As segregant at the N-terminated Cu(111)/TiN(111) coincidence interface, solute coverage 1 atom per 0.66 nm², 4:3 coincidence cell, 30° rotation, TiN strained -2.4% and -2.4% by r²SCAN (remark: not checked against measurements; an idealized interface, with no sites tried inside the TiN) -> free-surface segregation energy of a solute from a substitutional site in bulk Cu to the TiN fracture surface (negative if bound) -1.47 eV
baddeleyite-type hafnium dioxide, nearest-neighbor $\mathrm{N_{O}}$–$\mathrm{Cu_{i}}$ pair, charge -1, spin 1/2, on the O site with 4 Hf at a mean 2.20 Å, about C1 symmetry, nucleus: Hf with 7 O at 2.07 to 2.29 Å and 1 Cu at 2.68 Å, 2.68 Å from the atom with the most spin by HSE (remark: hardly checked against measurements for such a metal; this charge is never the stable one; the orbital term is left out, and may be large; the isotropic part lacks core polarization) -> ¹⁷⁷Hf isotropic hyperfine parameter a$_{iso}$ 37.7 MHz, ¹⁷⁷Hf anisotropic hyperfine parameter b (A∥ = a + 2b) 8.23 MHz
amorphous gallium zinc oxide with an atomic Ga:Zn ratio of 2:1, O atom (bonded to 3 Ga; 2.39 Å from the defect) at an O vacancy holding one H (charge +1; as H on metal; the missing O was bonded to 2 Ga and 2 Zn; nearest metals Zn at 1.9 Å, Ga at 1.9 Å, Zn at 2.4 Å, Ga at 2.4 Å and Zn at 3.4 Å) by r²SCAN (remark: such values missed their lab check; a learned potential made the glass) -> ¹⁷O C_Q 4.48 MHz, η (EFG) 0.35
the reaction MoH2Cp2* → MoH2(Cp)* + (Cp)* on Mo(110) precovered with 10.3 CO per nm², 1.75 nm² cell by harmonic transition-state theory on rev-vdW-DF2 (remark: this method missed its lab check on clean surfaces' barriers; an adsorbate's ring lies on the surface, and has nearly left its metal; an adsorbed state may be short-lived; the saddle has no imaginary mode on a rigid slab; may be too fast, as any rise to the separated fragments isn't counted) -> log10 k$_{fwd}$ (s⁻¹) at 200 °C 6.7, log10 k$_{fwd}$ (s⁻¹) at 300 °C 7.8, log10 k$_{fwd}$ (s⁻¹) at 400 °C 8.6
F/AlN(0001) at θ = 0.75 F per surface Al, surface F atom (bonded to Al; 0.1 Å below the adsorbate-free surface's top heavy atom; one of 3 alike) beside intact adsorbed HBr, 1.00 nm⁻² coverage by r2SCAN on r2SCAN+rVV10 geometries (remark: the slab has an unscreened polarization field; at best metastable, as a reacted form is lower; a bond of the surface opens) -> atoms-in-molecules (AIM) charge on F in the ground state -0.85 e, q$_{Bader}$(F) with the core hole (hole charge included) -0.01 e, initial-state ΔBE(F 1s) range across like atoms (max − min) 0.50 eV
SiO2 on 4H-SiC(1-100), O atom (bonded to 2 Si at 1.63 to 1.65 Å with an angle of 123°; 3.4 Å from the defect's centre; 0.3 Å into the amorphous SiO2 from the interface) at interstitial H (charge 0; spin moment 1 μB; 0.1 Å into the 4H-SiC from the interface) in a stack by r2SCAN ΔSCF on HSE06 geometries (remark: atoms' shifts narrowly missed their lab check; one small model of the interface; the mean of any spin-split line) -> O 1s core-level shift with respect to the mean binding energy in the interior of a-SiO$_2$ without the defect -0.65 eV
amorphous indium zinc oxide with an atomic In:Zn ratio of 1:2, O atom (bonded to 1 In and 3 Zn at 1.90 to 2.32 Å), pristine, quenched model 7 by HSE06 on r2SCAN geometries (remark: such values missed their lab check; a learned potential made the glass) -> ¹⁷O C_Q 3.11 MHz
silicon-rich amorphous SiN:H containing 13 at.% hydrogen (modeled as Si$_{52}$N$_{56}$H$_{16}$), reaction Si-H + HCl → Si-Cl + H2 of one molecule with one Si-H bond, for one reaction site picked to give a low-energy transition state, where H bonded to 1 Si is displaced from Si bonded to 1 H and 3 N, breaking a 1.48 Å bond by r2SCAN on r2SCAN+rVV10 geometries (remark: the same calculation in r2SCAN+rVV10 missed its lab check on reaction energies; the glass is a bond-switching model) -> overall reaction energy from the separated molecule and glass to the reacted glass and gaseous by-product (negative if exothermic) -0.62 eV
HfF4(100), reaction Hf(CH3COO)4* → Hf vacancy + Hf(CH3COO)4(g) at a top Hf atom (originally bonded to 6 F), 1.52 nm² cell by rev-vdW-DF2//r2SCAN+rVV10 (remark: not checked against measurements; a state may be metastable) -> E$_{des}$ of the etch product 3.49 eV
zinc substituting for aluminum near the interface of amorphous Al$_2$O$_3$ on amorphous InGa$_3$Zn$_2$O$_8$, 0.7 Å into the amorphous Al2O3 from interface 1, at a site bonded to 6 O, Fermi level at the VBM of amorphous InGa3Zn2O8, against hcp Zn and fcc Al by HSE (remark: one site in one model; not converged with the cell's size; a hybrid's energy for a metal is a doubtful reference; not checked against measurements) -> formation energy (q = +1) 5.96 eV
InGaZnO4 [P2/m], N on O's site next to N on O's site, Ga and Zn ordered in rows, charge +2, spin 1, on the O site with 2 Ga and 2 Zn at a mean 1.99 Å and the O site with 3 In and 1 Zn at a mean 2.12 Å, about C1 symmetry, nucleus: N with 1 N at 1.29 Å, 1 Zn at 2.01 Å and 1 In at 2.22 Å, part of the defect and with the most spin by r2SCAN on HSE06 geometries (remark: the ground state is unsure) -> quadrupolar coupling constant C$_Q$ for nitrogen-14 0.94 MHz, integrated spin magnetization in the atom's Voronoi volume 0.943 electrons
monoclinic zirconium oxide, nearest-neighbor $\mathrm{N_{O}}$–$\mathrm{Si_{Zr}}$ pair, charge +2, at a 3-fold site of O, C1 symmetry, local vibrational mode: the only one, mainly a stretch of O-N by r²SCAN -> fraction of the mode's kinetic energy localized on the defect's N atom 0.50, fractional contribution to the kinetic energy of the mode from one oxygen atom located 1.37 Å from the defect nitrogen 0.48
distorted cubic TaN(100) without adsorbates, C atom (bonded to 3 C) of intact adsorbed Pt(MeCp)Me3, 0.65 nm⁻² coverage by r2SCAN ΔSCF on r2SCAN+rVV10 geometries (remark: its lab check passed, but had no case like this; the thin slab distorts; the surface is metastable, as it has a lower form; partly dissociated, with a bond stretched by over 18%; the slab is probably too thin, so it may be 0.4 eV off) -> C 1s BE (vs. E$_F$, one-point calibration to experiment) 284.65 eV
amorphous Ga-Zn oxide (Ga:Zn = 1:5), Zn atom (bonded to 4 O; 3.06 Å from the defect) at interstitial H (charge +1; as a hydroxyl; nearest metals Zn at 2.3 Å, Zn at 2.3 Å, Zn at 2.5 Å, Zn at 2.6 Å and Zn at 2.6 Å) by HSE06 on r2SCAN geometries (remark: such values missed their lab check; a learned potential made the glass) -> ⁶⁷Zn quadrupole coupling constant (C_Q) 16.2 MHz
P6_3mc ZnO with a substitutional As_Zn concentration of 5.9×10²⁰ cm⁻³ (1.39% of Zn sites), neutral-dopant supercell, cell held at the pristine r2SCAN lattice, mirror-only site symmetry, spin-orbit coupling omitted by LAK on r2SCAN geometries (remark: the same calculation in HSE06 missed its lab check; another form is close in energy, and other methods may prefer it) -> Burstein–Moss shift of the undoped host at the same electron concentration in the rigid-band approximation 0.923 eV, Drude effective mass of the dopant-free host with as many conduction electrons, modelled with rigid bands 0.398 m₀, unscreened ħω_p (undoped host, rigid bands, same electron concentration) 1.43 eV
α-cristobalite SiO2(101) with 4.9 single silanols per nm², reaction O-Si(SiCl3)Cl2* + H2O2 → O-Si(SiCl3)Cl(OOH)* + HCl (co-reactant's ligand exchange; following O-H* + Si2Cl6 → O-Si(SiCl3)Cl2* + HCl; the grafted Si is bonded to one O of the surface; SiCl3 = trichlorosilyl), 1.63 nm² cell by r2SCAN+rVV10 -> newly formed Si–O bond distance in the final state 1.65 Å
Ga_Mo defect in a free-standing 2H-MoTe$_2$ monolayer by rev-vdW-DF2 (remark: a lower bound, as the guest's own compounds aren't counted; not checked against measurements) -> uncharged-defect formation energy (Mo-rich, μ_Ga from solid Ga) 2.93 eV, uncharged-defect formation energy (Te-rich, μ_Ga from solid Ga) 2.39 eV
dissociation of adsorbed HI into adsorbed H and I on Si-terminated Mo$_3$Si(110) precovered with 6.7 I per nm², slab cell with a surface area of 1.35 nm² by rev-vdW-DF2 (remark: this method missed its lab check on clean surfaces' barriers) -> energy barrier for the surface reaction from the adsorbed initial state 0.44 eV, reverse reaction barrier with respect to separately adsorbed products 0.66 eV
Si(111), with one OH on each top Si atom, ordered monolayer of the silanetriol C12H28O3Si (O-H* + R-Si(OH)3 → O-Si(OH)2R* + H2O, R = dodecyl) by optB88-vdW on rev-vdW-DF2 geometries (remark: not checked against measurements; the silanes aren't cross-linked; a small difference, which magnifies errors) -> reaction energy per additional molecule as coverage goes from 3.13 to 3.91 nm⁻² (negative if favourable) -1.9 eV
transition state for diffusion of H into the Ni-terminated δ-Ni2Si(100) surface, axes b < a < c, the most weakly bound atom of an adsorbed layer of 9.6 H atoms/nm² (5 per cell), with the others left on the surface, between its most stable site on the surface and that up to 2.15 Å deep by rev-vdW-DF2 -> maximum displacement of a substrate atom due to all H atoms in the supercell 0.44 Å, host deformation energy E$_{def}$ (per cell, all H atoms combined) 1.01 eV
solution-phase equilibrium [TeO(HO$_2$)$_2$(OH)$_3$]⁻ ⇄ [TeO$_2$(HO$_2$)$_2$(OH)$_2$]²⁻ + H⁺ (solvent: water), ligand, in any protonation state: peroxide by LC-ωPBE-D3(BJ)/SMD//B3LYP-D4 with no outer waters and a literature proton hydration energy (remark: the same calculation in ωB97M-V/SMD missed its lab check; the method's mean absolute error on like measurements is 4.1 log units) -> pK_a at 25 °C 11.7
Fd-3m Ge_(1−x)O_x with x = 1.56% (6.8×10²⁰ substitutional O atoms per cm³), periodic array of neutral dopants, at the undoped r2SCAN lattice, site symmetry mm2, no spin-orbit coupling, conduction band edge taken at L by HSE06 on r2SCAN geometries (remark: not checked against measurements; the band edge that is followed isn't the host's outermost in this method) -> calculated undoped host band gap 0.734 eV
the reaction SiH4* → SiH3* + H* on Si-terminated NbSi2(10-12) precovered with 13.7 Si per nm², 1.53 nm² cell by r2SCAN+rVV10//rev-vdW-DF2 (remark: the same calculation in rev-vdW-DF2 missed its lab check on clean surfaces' barriers; the layer has a lower arrangement that the search missed) -> energy barrier for the surface reaction from the adsorbed initial state 0.56 eV, reverse reaction barrier with respect to separately adsorbed products 1.59 eV, energy of the activated complex relative to the reactant in the gas phase 0.29 eV
purple gold [#225], freestanding 1.7 nm (100) film, 11-atomic-layer slab, Al termination on both surfaces, 300 K, current ∥ [011] by r²SCAN (remark: not checked against measurements) -> ballistic conductance divided by width (G$_b$/W) 14.7 G₀/nm, ballistic conductance per unit area 0.670 ×10¹⁵ S/m², ballistic G/A as a fraction of the bulk value 0.940, electrical conductivity normalized to the bulk value for the same constant relaxation time 0.812